First-principles data

rev-vdW-DF2//r²SCAN+rVV10 predicts that the reaction MoO2(acac)* + H2 → MoHO(OH)(acac)* on hydroxylated monoclinic ZrO2(-111), with 4.5 bridging OH per nm², carrying the product of O-H* + MoO2(acac)2 → O-MoO2(acac)* + Hacac (simulation cell cross-section 1.33 nm²) (remark: not checked against measurements) has an ETS − EIS, with the adsorbed state as initial state (IS) of 1.45 eV, a TS energy relative to separated reactants of 1.30 eV and a ΔEr for forming the adsorbed products from the non-interacting reactants of 0.49 eV.
r²SCAN+rVV10 predicts that the reaction MoCl5 → MoCl4* + Cl* at a full inhibitor layer of pyridine (bound by pyridine → C5H4N* + ½ H2; 4.2 per nm²) on bare Pt(111) surface (simulation cell cross-section 1.67 nm²) (remark: not checked against measurements; the adsorbed precursor is ionized, so this holds only at about one per cell) has an ETS − EIS, with the adsorbed state as initial state (IS) of 1.00 eV.
rev-vdW-DF2//r²SCAN+rVV10 predicts that the reaction O-H* + InCp → O-In* + CpH (InCp = (cyclopentadienyl)indium) on a-HfO2 slab with 6.7 surface OH per nm² (simulation cell cross-section 1.19 nm²) (remark: r2SCAN+rVV10 missed its lab check on barriers; one patch of a glass that a learned potential made) has an ETS − EIS, with the adsorbed state as initial state (IS) of 0.71 eV and a TS energy relative to separated reactants of 0.00 eV.
rev-vdW-DF2//r²SCAN+rVV10 predicts that the reaction Ru(dmbd)(CO)3 → Ru(dmbd)(CO)2* + CO (Ru(dmbd)(CO)3 = tricarbonyl(2,3-dimethylbutadiene)ruthenium) on Si0.5Ge0.5(100)-(2×1), with one H on each dimer atom (1.22 nm² cell) (remark: r2SCAN+rVV10 missed its lab check on barriers; one random arrangement of the alloy) has an ETS − EIS, with the adsorbed state as initial state (IS) of 1.55 eV and a TS energy relative to separated reactants of 1.04 eV.
optB88-vdW//r²SCAN+rVV10 gives the reaction Ru(EtCp)2 → C14H17Ru* + H* (by C-H scission; Ru(EtCp)2 = bis(ethylcyclopentadienyl)ruthenium) at a full inhibitor layer of butanethiol (bound by BuSH → C4H9S* + ½ H2; 5.9 per nm²), less one molecule per cell, on bare Cu(100) surface (simulation cell cross-section 1.01 nm²) (remark: not checked against measurements; a higher saddle may lie on the way; crowded by its periodic images; the reference layer relaxed to a lower form) an ETS − EIS, with the adsorbed state as initial state (IS) of 2.42 eV.
optB88-vdW//r²SCAN+rVV10 gives the reaction Si-H* + Hf(OtBu)4 → Si-Hf(OtBu)3* + tBuOH (Hf(OtBu)4 = tetrakis(tert-butoxo)hafnium) on 4H-SiC(0001):H (one Si–H bond per topmost Si) (simulation cell cross-section 1.56 nm²) (remark: r2SCAN+rVV10 missed its lab check on barriers; from a constrained structure, not a true saddle; on the hexagonally stacked one of this polytype's two terraces) an ETS − EIS, with the adsorbed state as initial state (IS) of 2.11 eV and a TS energy relative to separated reactants of 1.14 eV.
HSE06-D3(BJ)//r²SCAN+rVV10 gives the reaction N-H* + Mn(EtCp)2 → N-Mn(EtCp)* + EtCpH (Mn(EtCp)2 = bis(ethylcyclopentadienyl)manganese) on amorphous Si3N4 with 4.3 NH2 and 4.3 NH per nm² (1.16 nm² cell) (remark: r2SCAN+rVV10 missed its lab check on barriers; crowded by its periodic images; includes a change of spin, on which the methods differ by about 1 eV; its edge-sharing tetrahedra may be unusually reactive; one patch of a glass that a learned potential made; the slab has a lower form) an ETS − EIS, with the adsorbed state as initial state (IS) of 0.16 eV.
rev-vdW-DF2//r²SCAN+rVV10 predicts that the reaction ZrCp(NMe2)3 → Zr(C5H5)(NMe2)2* + NMe2* (ZrCp(NMe2)3 = (cyclopentadienyl)tris(dimethylamido)zirconium) on pristine (100) surface of TiN (simulation cell cross-section 1.16 nm²) (remark: r2SCAN+rVV10 missed its lab check on barriers; a higher saddle may lie on the way; a structure isn't fully relaxed; crowded by its periodic images) has an ETS − EIS, with the adsorbed state as initial state (IS) of 0.81 eV and a TS energy relative to separated reactants of -1.13 eV.
r²SCAN+rVV10 predicts that the reaction Mo(CO)5* + H2 → Mo(CO)5(H2) (which leaves the surface) on wurtzite CoO(0001) with 5.7 bridging OH per nm² (a model of cobalt's native oxide), carrying the product of Mo(CO)6 → Mo(CO)5* + CO (1.40 nm² cell) (remark: not checked against measurements) has an ETS − EIS, with the adsorbed state as initial state (IS) of 0.81 eV, a TS energy relative to separated reactants of 0.68 eV, a ΔEr for forming the adsorbed products from the non-interacting reactants of 0.30 eV, an E(separated products) − E(separated reactants) of 0.92 eV and a desorption energy of the gaseous by-product of 0.62 eV.
rev-vdW-DF2//r²SCAN+rVV10 gives the reaction Ru(chd)(CO)3 → C9H7O3Ru* + H* (by C-H scission; Ru(chd)(CO)3 = tricarbonyl(1,3-cyclohexadiene)ruthenium) on amorphous WO3 with an OH density of 4.1 nm⁻², as a model of native W oxide (simulation cell cross-section 1.46 nm²) (remark: r2SCAN+rVV10 missed its lab check on barriers; a higher saddle may lie on the way; an unconfirmed saddle; one patch of a glass that a learned potential made) an ETS − EIS, with the adsorbed state as initial state (IS) of 2.03 eV and a TS energy relative to separated reactants of 1.39 eV.
ωB97M-V//r²SCAN+rVV10 gives the reaction Si-H* + Hf(OiPr)4 → Si-Hf(OiPr)3* + iPrOH (Hf(OiPr)4 = tetraisopropoxohafnium) on Si(100)-(2×1):H with one H per dimer atom (simulation cell cross-section 2.36 nm²) (remark: r2SCAN+rVV10 missed its lab check on barriers) an ETS − EIS, with the adsorbed state as initial state (IS) of 1.30 eV and a TS energy relative to separated reactants of 0.39 eV.
ωB97M-V//r²SCAN+rVV10 gives the reaction O-H* + Ru(PhEt)(Et-chd) → O-Ru(PhEt)(Et-chd·H)* (Ru(PhEt)(Et-chd) = (1-ethyl-1,4-cyclohexadiene)(ethylbenzene)ruthenium) on α-cristobalite SiO2(101) with 4.9 Q³ silanols per nm² (simulation cell cross-section 1.63 nm²) (remark: r2SCAN+rVV10 missed its lab check on barriers; a lower path may exist) an ETS − EIS, with the adsorbed state as initial state (IS) of 0.98 eV and a TS energy relative to separated reactants of -0.10 eV.
r²SCAN+rVV10 predicts that the reaction MoO2Br* + H2 → MoHO2* + HBr on disordered RuO2 layer on Ru(0001), with 3.8 OH per nm² (a model of ruthenium's native oxide), carrying the product of O-H* + MoO2Br2 → O-MoO2Br* + HBr (simulation cell cross-section 1.57 nm²) (remark: not checked against measurements; one patch of a glass that a learned potential made) has an ETS − EIS, with the adsorbed state as initial state (IS) of 1.42 eV, a TS energy relative to separated reactants of 1.32 eV, a ΔEr for forming the adsorbed products from the non-interacting reactants of 1.06 eV, an E(separated products) − E(separated reactants) of 1.42 eV and a desorption energy of the gaseous by-product of 0.37 eV.
ωB97M-V//r²SCAN+rVV10 gives the reaction O-H* + Ru(tmm)(CO)3 → O-Ru(CO)3(tmm·H)* (Ru(tmm)(CO)3 = tricarbonyl(trimethylenemethane)ruthenium) on GaN(0001) fully covered by OH and H2O in a 3:1 ratio, one per top Ga site (simulation cell cross-section 1.05 nm²) (remark: r2SCAN+rVV10 missed its lab check on barriers; other bonds change too; the polar slab has an unscreened field; the slab has a lower form) an ETS − EIS, with the adsorbed state as initial state (IS) of 1.28 eV and a TS energy relative to separated reactants of 0.75 eV.
r²SCAN+rVV10 predicts that the reaction [C6H5FN]* + MoCl5 → Cl* + [C6H5FN]MoCl4 at a full inhibitor layer of FC6H4NH2 (bound by FC6H4NH2 + OH* → C6H5NF* + H2O; 3.6 per nm²) on amorphous Al2O3 with 7.2 OH per nm² (1.11 nm² cell) (remark: not checked against measurements; from a constrained structure, not a true saddle; one patch of a glass that a learned potential made; the adsorbed precursor is ionized, so this holds only at about one per cell; the constraint may raise the top; the slab has a lower form) has an ETS − EIS, with the adsorbed state as initial state (IS) of 1.63 eV.
HSE06-D3(BJ)//r²SCAN+rVV10 gives the reaction O-H* + MoCp2H2 → O-MoH2(C5H5)* + CpH (MoCp2H2 = bis(cyclopentadienyl)dihydridomolybdenum) on a-Ta2O5 slab with 4.7 surface OH per nm² (simulation cell cross-section 1.27 nm²) (remark: r2SCAN+rVV10 missed its lab check on barriers; one patch of a glass that a learned potential made; the slab has a lower form) an ETS − EIS, with the adsorbed state as initial state (IS) of 2.51 eV and a TS energy relative to separated reactants of 0.91 eV.
optB88-vdW//r²SCAN+rVV10 gives the reaction Mo(PhEt)2 → Mo(PhEt)* + PhEt (Mo(PhEt)2 = bis(ethylbenzene)molybdenum) on a-InGaZnO4 slab with 6.9 surface OH per nm² (simulation cell cross-section 1.16 nm²) (remark: r2SCAN+rVV10 missed its lab check on barriers; a lower path may exist; an electron probably moves on adsorption; crowded by its periodic images; one patch of a glass that a learned potential made; the slab has a lower form) an ETS − EIS, with the adsorbed state as initial state (IS) of 1.41 eV.
rev-vdW-DF2//r²SCAN+rVV10 gives the reaction Ru(dmbd)(CO)3 → C9H9O3Ru* + H* (by C-H scission; Ru(dmbd)(CO)3 = tricarbonyl(2,3-dimethylbutadiene)ruthenium) on bare TiC(100) (1.21 nm² cell) (remark: r2SCAN+rVV10 missed its lab check on barriers) an ETS − EIS, with the adsorbed state as initial state (IS) of 1.42 eV and a TS energy relative to separated reactants of -0.37 eV.
rev-vdW-DF2//r²SCAN+rVV10 gives the reaction C4H9S* + H2 → BuSH + H* at a full inhibitor layer of butanethiol (bound by BuSH + OH* → C4H9S* + H2O; 4.1 per nm²) on amorphous MoO3 with 4.1 OH per nm² (a model of molybdenum's native oxide) (1.46 nm² cell) (remark: r2SCAN+rVV10 missed its lab check on layers' densities and losses; a lower path may exist; one patch of a glass that a learned potential made) an ETS − EIS, with the adsorbed state as initial state (IS) of 1.42 eV and a TS energy relative to separated reactants of 1.35 eV.
optB88-vdW//r²SCAN+rVV10 gives the reaction Hf(NMe2)4 → C8H23HfN4* + H* (by C-H scission; Hf(NMe2)4 = tetrakis(dimethylamido)hafnium) on bare NiSi(010) surface, indexed in Pnma with b as the shortest axis (simulation cell cross-section 1.13 nm²) (remark: r2SCAN+rVV10 missed its lab check on barriers; crowded by its periodic images; the slab has a lower form) an ETS − EIS, with the adsorbed state as initial state (IS) of 1.57 eV and a TS energy relative to separated reactants of -1.57 eV.
rev-vdW-DF2//r²SCAN+rVV10 predicts that the reaction Ru(EtCp)2 → Ru(EtCp)* + EtCp* (Ru(EtCp)2 = bis(ethylcyclopentadienyl)ruthenium) at a full inhibitor layer of bis(dimethylamino)dimethylsilane (bound by SiMe2(NMe2)2 → SiC6H17N2* + ½ H2; 0.7 per nm²) on bare Co(0001) surface (simulation cell cross-section 1.47 nm²) (remark: not checked against measurements; from a constrained structure, not a true saddle; the inhibitors move aside, over an unknown barrier) has an ETS − EIS, with the adsorbed state as initial state (IS) of 0.43 eV.
optB88-vdW//r²SCAN+rVV10 predicts that the reaction Ru(tmm)(CO)3 → Ru(CO)3* + tmm* (Ru(tmm)(CO)3 = tricarbonyl(trimethylenemethane)ruthenium) on W(110), with half a layer of O in threefold hollows (2×1) (1.13 nm² cell) (remark: r2SCAN+rVV10 missed its lab check on barriers; a bond of the adsorbed molecule is much longer than in the gas; a lower, reacted state exists; a structure isn't fully relaxed; the saddle covers only part of the step; the saddle may be that of another motion) has an ETS − EIS, with the adsorbed state as initial state (IS) of 0.84 eV.
r²SCAN+rVV10 gives the reaction Ru(tmm)(CO)3 → Ru(tmm)(CO)2* + CO* (Ru(tmm)(CO)3 = tricarbonyl(trimethylenemethane)ruthenium) on β-Mo2N-type W2N(001), tetragonal, bare (simulation cell cross-section 1.46 nm²) (remark: this method missed its lab check on barriers; an unconfirmed saddle; the adsorbed molecule has a nearly broken bond; the saddle may be that of another motion; the slab has a lower form) an ETS − EIS, with the adsorbed state as initial state (IS) of 0.74 eV.
r²SCAN+rVV10 predicts that the reaction MoOF3* + H2 → MoHOF2* + HF on Cu2O(100) with 5.6 bridging OH per nm² (a model of copper's native oxide), carrying the product of O-H* + MoOF4 → O-MoOF3* + HF (1.43 nm² cell) (remark: not checked against measurements; the precursor's own reaction is doubtful) has an ETS − EIS, with the adsorbed state as initial state (IS) of 1.10 eV, a TS energy relative to separated reactants of 1.00 eV, a ΔEr for forming the adsorbed products from the non-interacting reactants of 0.90 eV, an E(separated products) − E(separated reactants) of 1.40 eV and a desorption energy of the gaseous by-product of 0.50 eV.